Computed values

HSE gives the point defect Co_{Ti} in rutile TiO2 (spin magnetic moments of 1 and 2 μB in charge states 0 and -1, respectively, metastable in charge state -1) (remark: the same atoms are lower as another defect; depends on the cell's size) a ΔQ (0/-1) of 3.57 amu^½ Å and a largest shift in atomic position between the relaxed 0 and -1 charge states of 0.18 Å.
HSE predicts that a Cu_{i}-Mg_{Al} pair in alpha-Al2O3 (charge -1, spin 1/2, about C3 symmetry, nucleus: O with 4 Al at 1.92 to 2.05 Å and 1 Cu at 2.18 Å, 3.9 Å from the atom with the most spin, mean of 3 alike) (remark: this charge is never the stable one) has an a_iso(¹⁷O) of -6.79 MHz, an anisotropic part b of the ¹⁷O hyperfine interaction (A∥ = a_iso + 2b) of -0.82 MHz, a nuclear quadrupole coupling constant of ¹⁷O of 1.80 MHz, a nuclear quadrupole coupling asymmetry η of 0.45, a spin density integrated over the atom's Voronoi cell of 0.004 electrons and a s contribution to the site's PAW-sphere spin magnetisation of 0.001 electrons.
HSE06 ΔSCF on r2SCAN geometries gives a Zn atom (with a share of the trapped electrons; neighbours O at 1.89, 2.02 and 2.09 Å; nearest metal In at 2.63 Å; 2.06 Å from the defect) at an O vacancy with one H 2.0 Å away (charge -1; as H on metal; the missing O was bonded to 1 In and 3 Zn; the metals nearest to the vacant site are In at 1.6 Å, Zn at 1.9 Å, Zn at 2.1 Å, Zn at 2.6 Å and Zn at 3.3 Å) in amorphous ternary oxide containing indium and zinc in a mole ratio of 1 to 1 (remark: not checked against measurements; a learned potential made the glass; it may ionize in a larger cell; metals trap two of the electrons, and in HSE06 such forms are almost never as stable as charge +1; without the cell's charged background, about 0.2 eV higher per unit of positive charge) a ΔBE(Zn 2p) relative to the Zn mean in the defect-free film of -0.36 eV.
r2SCAN on HSE06 geometries predicts that a Si_{Zr}-Nb_{Zr} pair in baddeleyite (ZrO2) (charge -1, spin 1, about C1 symmetry, nucleus: Si with 4 O at 1.65 to 1.69 Å, part of the defect, 3.6 Å from the atom with the most spin) has a spin density integrated over the atom's Voronoi cell of 0.009 electrons.
one-shot HSE06 on r2SCAN+rVV10 orbitals and geometries gives a free-standing ZrO2 slab (parent phase: tetragonal P42/nmc, orientation: (101), cation layers: 6) (indexed on a 3.6 × 3.6 × 5.2 Å cell, with 2 H2O taken up on each face, doped with 1 Ge for Zr per 45 Å² cell, dopants in the middle layers) (remark: not checked against measurements) a Ge dissolution energy from rutile-phase GeO2, with monoclinic ZrO2 as by-product of 0.351 eV per Ge.
r²SCAN predicts that an O atom (bonded to 1 In and 3 Zn; to 2 In and 2 Zn without the defect; 2.72 Å from the defect) at an O vacancy holding two H (charge +2; as one H on metal and a hydroxyl; the missing O was bonded to 1 In and 2 Zn; nearest metals Zn at 1.7 Å, In at 2.1 Å, Zn at 2.5 Å, In at 3.4 Å and In at 3.5 Å) in amorphous ternary oxide containing indium and zinc in a mole ratio of 2 to 1 (remark: not checked against measurements; a learned potential made the glass; without the cell's charged background, about 0.2 eV higher per unit of positive charge; with the core hole its sign may differ) has an initial-state contribution to the O 1s binding energy shift from the average over O atoms in the defect-free film of 0.57 eV and an O 1s BE shift (initial state only, same atom, defective minus pristine) of 0.61 eV.
ωB97X-D3(BJ) gives the transition state of the gas-phase ligand exchange Rh(EtCp)(CO)2 + AlH3 → RhH(CO)2 + AlH2(EtCp) (singlet path, step 1 of 2) a rhodium–carbon distance for the bond that the reaction cleaves of 2.17 Å, a Rh-C Mayer bond order (bond broken by the reaction) of 1.55, an aluminum–hydrogen distance for the bond that the reaction cleaves of 1.61 Å, an Al-H Mayer bond order (bond broken by the reaction) of 0.77, a r(Rh–H) for the bond made in the reaction of 2.24 Å and a MBO of the Rh–H bond that forms in the reaction of 0.17.
LC-ωPBE-D3(BJ)/SMD//B3LYP-D4 predicts that the aqueous cleavage of the Si-O bond of SiF3-OSi(OH)3 (a cluster model of SiO2) by F⁻ (no further explicit waters, etchant at 1 mol/L, associative path) (remark: this method missed its lab check; rough, as its top isn't a saddle; with so few waters the barrier may be far off) has a free energy of activation ΔG_act (25 °C, max. rise from reactants or any prior minimum) of 148.6 kJ/mol and a common logarithm of the transition-state theory (TST) rate per bond per second in 1 molar etchant at 25 °C of -13.2.
r2SCAN+rVV10//rev-vdW-DF2 gives CHCHNH2 on Al-terminated Ni2Al3(10-11) (remark: the same calculation in rev-vdW-DF2 missed its lab check) a formation energy E_f with respect to gaseous CH4, NH3 and H2 of 1.23 eV.
HSE gives an O_{N}-Ca_{Al} pair in wurtzite AlN (charge +1, spin 1/2, about C1 symmetry, nucleus: Ca with 4 N at 2.16 to 2.86 Å and 1 O at 2.20 Å, part of the defect, 2.22 Å from the atom with the most spin) a C_Q(⁴³Ca) of -3.43 MHz, a nuclear quadrupole coupling asymmetry η of 0.52, a spin density integrated over the atom's Voronoi cell of 0.049 electrons, a s contribution to the site's PAW-sphere spin magnetisation of 0.009 electrons, a local p-channel spin population (PAW-sphere projection) of 0.012 electrons and a d-orbital spin population in the atom's PAW sphere of 0.033 electrons.
r²SCAN gives an O atom (bonded to 2 Ga and 1 Zn; 2.68 Å from the defect) at an O vacancy (charge +2; the missing O was bonded to 2 Ga and 2 Zn; nearest metals Ga at 2.2 Å, Ga at 2.4 Å, Zn at 2.5 Å, Zn at 2.8 Å and Ga at 3.4 Å) in amorphous ternary oxide containing gallium and zinc in a mole ratio of 5 to 1 (remark: such values missed their lab check; a learned potential made the glass) a C_Q(¹⁷O) of 6.46 MHz and an asymmetry parameter of the nuclear quadrupole interaction of 0.24.
TASK on r2SCAN geometries gives manganese-doped Si3Ge (P-4m2) containing 7.5×10²⁰ cm⁻³ of substitutional Mn_Ge (6.25% of that sublattice) (ordered alloy supercell, periodic charge-neutral doping, pristine r2SCAN lattice constants, SOC not included) (remark: not checked against measurements; its carriers are neither clearly free nor bound) a total spin moment per impurity of 3 μB, a Mn magnetic moment of 3.74 μB and a magnetic moment on the nearest neighbors of Mn of -0.42 μB.